DFT results

The Ca$_\text{Pt}$ defect in rhombohedral PtTe (space group No. 166) (12.5% Ca) was studied in LDA (VWN), where its mean density of states in a window of roughly ±0.4 eV centred on E$_{F}$ equals 0.524 states/eV per atom.
Within r2SCAN+SOC, the (010) face of monoclinic La$_{6}$PS$_{5}$ (space group No. 12) (6.2 Å film) is found to have a work function Φ of 2.08 eV.
A (110) film of Ir4Zn5 (about 11 Å thick ({100} on the underlying cubic axes), with Ga for the outermost Zn) was studied in GGA-PBEsol, where its work function Φ equals 5.07 eV.
Within GGA-PBEsol, the Sn$_\text{Sb}$ defect (site 1 of 3) in trigonal GaIn$_{5}$P$_{3}$Sb$_{3}$ (space group No. 156) (1 in 9) is found to have a calculated gap between the highest occupied and lowest unoccupied levels of 0.000 eV.
The Se$_\text{O}$ defect (site 2 of 4) in monoclinic Bi$_{2}$SrO$_{4}$ (space group No. 12) (1 in 16) was studied in rVV10, where its energy of substitution equals 2.36 eV.
Within TM, the (010) face of orthorhombic CrPdO$_{4}$ (space group No. 65) (9.5 Å film) is found to have a mean density of states in a window of roughly ±0.2 eV centred on E$_{F}$ of 0.519 states/eV per atom, an electron spin polarization in an energy window around E$_{F}$ of 74.29 % and a largest single-site spin moment (m$_{max}$) of 1.646 μB.
The Cd$_\text{Si}$ defect in cubic trinickel silicide (Ni$_{3}$Si) (space group No. 221) (1 in 8) was studied in r2SCAN+SOC, where its mean density of states in a window of roughly ±0.4 eV centred on E$_{F}$ equals 0.750 states/eV per atom.
monoclinic ordered K$_{0.25}$Na$_{0.75}$CuS (space group No. 12) was studied in PET-MAD-S 1.6+D3(BJ) (machine-learned potential), where its ΔE$_{f}$ equals -0.87 eV/atom.
W substituting for Ti (site 3 of 3) in Ti3PtSi4 (space group Pm) (1 in 12) was studied in optB88-vdW (remark: doubtful: it includes the strain energy of another functional's geometry), where its energy of substitution equals 1.67 eV.
Within MS-PBEl, the (110) face of cubic CdLi$_{2}$Sb (space group No. 225) (7.1 Å film) (remark: doubtful: it includes the strain energy of another functional's geometry) is found to have a specific surface energy of 0.44 J m-2.
The (110) face of cubic GaCoTaLi (space group No. 216) (10.3 Å film) was studied in WC (remark: doubtful: it includes the strain energy of another functional's geometry), where its specific surface energy equals 2.18 J m-2.
Within HSE06 hybrid DFT, the (110) face of tetragonal AuPd$_{2}$Ca$_{3}$ (space group No. 123) (4.9 Å film) is found to have a work function Φ of 2.63 eV.
Within GGA-PBEsol, the C$_\text{Zn}$ defect in gahnite (zinc aluminate) (1 in 8) is found to have an energy of substitution of 7.10 eV.
Mn substituting for Fe in FeCo3Ga2 (space group P-3m1) (16.7% Mn) was studied in HISS (remark: doubtful: the run may have ended in a false, metastable or unconverged electronic or spin state), where its mean density of states in a window of roughly ±0.4 eV centred on E$_{F}$ equals 0.234 states/eV per atom, its electron spin polarization in an energy window around E$_{F}$ equals -26.62 % and its net spin magnetisation per cell equals 43.76 μB.
orthorhombic ordered Ba$_{0.5}$Sr$_{0.5}$PtSn$_{3}$ (space group No. 38) was studied in HSE06 hybrid DFT, where its calculated energy band gap equals 0.00 eV.
Within r2SCAN meta-GGA, Ir7NiSn4 (space group C2/m) is found to have an average volume per atom of 15.8 Å3/atom.
Within GGA-PBEsol, a neutral Mn vacancy (site 2 of 2) in SrMnBi2 (space group C2) (32-atom cell) is found to have a mean radial displacement of the defect's first coordination shell (positive outward) of -0.198 angstrom and a largest displacement magnitude among host-lattice atoms of 0.263 angstrom.
Within r2SCAN+rVV10, a neutral P-on-Ni antisite in La2Ir3NiP4 (space group P-4m2) (40-atom cell) is found to have a mean density of states in a window of roughly ±0.4 eV centred on E$_{F}$ of 0.397 states/eV per atom.
The (100) surface of WRu3 (space group I4/mmm) (3.8 Å film) was studied in AM05, where its work function Φ equals 4.21 eV.
The Cr$_\text{As}^{0}$ defect (next to 3 Cr and 6 Ti) in hexagonal CrTiAs (space group No. 189) (27-atom cell, from the pure elements) was studied in DFT-LDA (remark: doubtful: it includes the strain energy of another functional's geometry), where its formation energy E$_{f}$ equals 3.39 eV.
Within GGA-PBEsol, the As$_\text{Se}$ defect in a sheet of titanium diselenide (TiSe$_{2}$) (1 in 24) is found to have an energy of substitution of 1.65 eV.
Within DFT-LDA, cubic Ni$_{2}$ZrMg (space group No. 225) is found to have a mean density of states in a window of roughly ±0.2 eV centred on E$_{F}$ of 0.706 states/eV per atom and an average band velocity magnitude at E$_{F}$ of 4.566 10⁵ m/s.
Vanadium replacing Mg in karrooite (magnesium dititanate) (space group No. 63) (1 in 6) was studied in GGA-PBEsol (remark: doubtful: the moment doesn't fit the electron count, so bands are partly filled on this k-mesh), where its net spin magnetisation per cell equals 2.324 μB and its largest single-site spin moment (m$_{max}$) equals 1.432 μB.
Within GAM, the V$_\text{Ni}^{0}$ defect (next to 8 Fe and 4 Pt) in orthorhombic Ni$_{2}$Pt$_{2}$CoFe$_{3}$ (space group No. 47) (32-atom cell) is found to have a mean density of states in a window of roughly ±0.4 eV centred on E$_{F}$ of 0.799 states/eV per atom, an electron spin polarization in an energy window around E$_{F}$ of -67.89 %, a net spin magnetisation per cell of 52.18 μB and a largest single-site spin moment (m$_{max}$) of 3.102 μB.